DFT results

When a neutral Sb vacancy (next to 4 Ga) in Ga3AlAs2Sb2 (space group R3m) (32-atom cell) is calculated with DFT (PBE), the average displacement of first-nearest-neighbor atoms away from the defect site is -0.064 Å and the maximum host-atom displacement Δr<sub>max</sub> is 0.362 Å.

When a neutral vanadium antisite on the Si site in trigonal VSi<sub>2</sub> (space group P3<sub>1</sub>12) (supercell size: 27 atoms) is calculated with DFT (r2SCAN), the average displacement of first-nearest-neighbor atoms away from the defect site is 0.006 Å and the maximum host-atom displacement Δr<sub>max</sub> is 0.064 Å.

When a neutral missing Sc atom (v<sub>Sc</sub>) (8-fold site) in hexagonal Sc<sub>5</sub>Si<sub>3</sub> (space group P6<sub>3</sub>/mcm) (supercell size: 32 atoms) is calculated with DFT (PBEsol), the average displacement of first-nearest-neighbor atoms away from the defect site is -0.010 Å and the maximum host-atom displacement Δr<sub>max</sub> is 0.161 Å.

We ran DFT (PBEsol) on a neutral missing Sn atom (v<sub>Sn</sub>) (site 2 of 2) in hexagonal SnC (space group P6<sub>3</sub>mc) (supercell size: 32 atoms) and found that its average displacement of first-nearest-neighbor atoms away from the defect site is 0.215 Å and its maximum host-atom displacement Δr<sub>max</sub> is 0.230 Å.

We ran DFT (r2SCAN) on a neutral Zr antisite on the W site (Zr<sub>W</sub>) in cubic ZrW<sub>2</sub> (space group Fd-3m) (supercell size: 24 atoms) and found that its average displacement of first-nearest-neighbor atoms away from the defect site is 0.051 Å and its maximum host-atom displacement Δr<sub>max</sub> is 0.057 Å.

We ran PBE+D3(BJ) on a neutral vanadium-on-W antisite in WVS4 (space group P-6m2, #187) (24-atom cell) and found that its average displacement of first-nearest-neighbor atoms away from the defect site is -0.052 Å and its maximum host-atom displacement Δr<sub>max</sub> is 0.052 Å.

We ran DFT (r2SCAN) on a neutral missing Zn atom (v<sub>Zn</sub>) (site 1 of 2) in monoclinic Mg<sub>2</sub>CdZnO<sub>4</sub> (space group Cm) (supercell size: 32 atoms) and found that its average displacement of first-nearest-neighbor atoms away from the defect site is 0.124 Å and its maximum host-atom displacement Δr<sub>max</sub> is 0.203 Å.

When a neutral Se-on-Pb antisite (next to 6 S) in Pb2CdS2Se (space group P3m1) (24-atom cell) is calculated with DFT (PBEsol), the average displacement of first-nearest-neighbor atoms away from the defect site is -0.092 Å and the maximum host-atom displacement Δr<sub>max</sub> is 0.489 Å.

We ran DFT (PBE) on a neutral missing As atom (v<sub>As</sub>) (site 2 of 2) in trigonal Al<sub>3</sub>PAs<sub>2</sub> (space group P3m1) (supercell size: 54 atoms) and found that its average displacement of first-nearest-neighbor atoms away from the defect site is -0.209 Å and its maximum host-atom displacement Δr<sub>max</sub> is 0.274 Å.

We ran PBE+D3(BJ) on a neutral missing S atom (v<sub>S</sub>) in monoclinic PtSSe (space group P2<sub>1</sub>/m) (supercell size: 24 atoms) and found that its average displacement of first-nearest-neighbor atoms away from the defect site is -0.008 Å and its maximum host-atom displacement Δr<sub>max</sub> is 0.082 Å.

We ran DFT (PBEsol) on a neutral missing Se atom (v<sub>Se</sub>) in rhombohedral Pb<sub>2</sub>SeTe (space group R-3m) (supercell size: 28 atoms) and found that its average displacement of first-nearest-neighbor atoms away from the defect site is -0.064 Å and its maximum host-atom displacement Δr<sub>max</sub> is 0.083 Å.

When a neutral missing Te atom (v<sub>Te</sub>) (next to 3 Cd and 1 Hg) in trigonal CdHgTe<sub>2</sub> (space group P3m1) (supercell size: 36 atoms) is calculated with DFT (PBEsol), the average displacement of first-nearest-neighbor atoms away from the defect site is -0.648 Å and the maximum host-atom displacement Δr<sub>max</sub> is 3.824 Å.